Calculated properties

crystal & system & theory & remark & intrinsic activation energy (relative to the adsorbed reactant) [eV] & ΔE$_{TS}$ (relative to the separated reactants) [eV] & energy barrier for the back reaction [eV] & effective activation energy E$_{a}$,eff (largest uphill climb from any state to a later one) [eV] \\
\hline
amorphous SiO2 with 1.4 free OH per nm² & ligand transfer O* + CF4 → O-CF3* + F*, which hands F to a top Si atom (originally bonded to 4 O), 1.45 nm² cell & r2SCAN+rVV10 & not checked against measurements; a lower path may exist; one patch of a glass that a learned potential made; the site is in a strained three-membered ring; the surface is metastable, as it has a lower form & 3.10 & 2.77 & 3.82 & 3.10 \\